Sc6PtGa5 (Cmmm) / DFT (r2SCAN) / CIE L*: 78 / CIE a*: 0.00 / yellowness (b*): 4 / CIELAB chroma C*: 4
SnZnAuZr (Pmmm, No. 47) / DFT (r2SCAN) / CIE L*: 78 / CIE a*: -4 / yellowness (b*): 1 / CIELAB chroma C*: 4
AgCuNi2N (P4/mmm, No. 123) / DFT (r2SCAN) / CIE L*: 74 / CIE a*: -6 / yellowness (b*): 7 / CIELAB chroma C*: 9
AuIrTi2 (P4/mmm, No. 123) / DFT (r2SCAN) / CIE L*: 76 / CIE a*: 0.00 / yellowness (b*): 2 / CIELAB chroma C*: 2
Ti3Cu3O (Fd-3m) / DFT (r2SCAN) / CIE L*: 77 / CIE a*: 0.00 / yellowness (b*): 2 / CIELAB chroma C*: 2
InZnAg4 (P4/mmm, No. 123) / DFT (r2SCAN) / CIE L*: 86 / CIE a*: 4 / yellowness (b*): 3 / CIELAB chroma C*: 5
Ru3MnY2 (R-3m, No. 166) / DFT (r2SCAN) / CIE L*: 84 / CIE a*: -1 / yellowness (b*): 5 / CIELAB chroma C*: 5
Hf2O (Pnnm, No. 58) / DFT (r2SCAN) / CIE L*: 72 / CIE a*: 1 / yellowness (b*): 4 / CIELAB chroma C*: 4
NiNb2Si2 (Immm, No. 71) / DFT (r2SCAN) / CIE L*: 75 / CIE a*: 2 / yellowness (b*): 0.00 / CIELAB chroma C*: 2
Pt2La2Ge (Immm, No. 71) / DFT (r2SCAN) / CIE L*: 77 / CIE a*: 0.00 / yellowness (b*): 6 / CIELAB chroma C*: 6
Mg3Dy (Fm-3m, No. 225) / DFT (r2SCAN) / CIE L*: 82 / CIE a*: -6 / yellowness (b*): 7 / CIELAB chroma C*: 10
ZnCu2Ni2 (C2/m, No. 12) / DFT (r2SCAN) / CIE L*: 81 / CIE a*: 2 / yellowness (b*): 2 / CIELAB chroma C*: 3